DFT results

compound, symmetry, case, method, result, measured
HfWSe2Te2, P3m1, -, rVV10, ΔEf -0.45 eV/atom, -
Ta2Si3Ge, Amm2, -, SCAN, DOS near EF (about ±0.2 eV) 0.269 states/eV per atom, -
FePtNi6, P4/mmm, -1.5% strain applied along the [001] axis, SevenNet-0 (machine-learned potential), volume per atom 11.5 Å³/atom, -
selenium, P3121, -, vdW-DF-cx, incompressibility 32 GPa, "Se (phase not stated): bulk modulus 9.1 GPa (298 K, isothermal)"